| Compound | Space group | Case | Functional | Result | experiment |
|---|---|---|---|---|---|
| CaCu4P2 | R-3m | compare: structure | LDA | computed LDA band gap 0.00 eV | - |
| PdPtCl6 | P-1 | - | r²SCAN+rVV10 | conduction-band density of states effective mass 2.87 m_0; effective electron mass mn* in the direction of lowest mass 1.19 m_0; m*e along the heaviest axis 4.84 m_0; energy separation to the next conduction band at the CBM 1.34 eV; DOS effective mass md* for holes 4.70 m_0; mh* along the lightest direction 0.99 m_0 | - |
| Sc3SnN | Pm-3m | - | GGA-PBEsol | volumetric mass density 5.20 g/cc; DOS(EF) 0.57 per eV per atom | - |
| Ni3Zn2Si4 | P-3m1 | - | r²SCAN | volumetric mass density 5.76 g/cc; ΔE vs. competing phases 54 meV atom⁻¹; cohesive energy 4.25 eV per atom; DOS(EF) 0.30 per eV per atom | - |
| KCaF3 | R3c | - | GGA-PBEsol | volumetric mass density 2.72 g/cc | KCaF3 (Pnma): density = 2.67 g/cm³ (single crystal, laser host, lightly Yb-doped) |
| TiCu4Ag | F-43m | - | GGA-PBE | ΔEf -0.04 eV per atom | - |
| Rb(AsF3)(BF4) | R3 | - | DD-r²SCANH with spin-orbit coupling | computed band-gap energy 11.54 eV | - |
| NaCo2AuO4 | P-6m2 | - | r²SCAN+U | volumetric mass density 8.15 g/cc; ΔE vs. competing phases 29 meV atom⁻¹ | - |